Simulation summary

Q: What does r²SCAN give for trigonal Co₂HNaO₄ (P3̄m1) (ISPIN = 1)?
A: The theoretical least direct gap is 1.85 eV.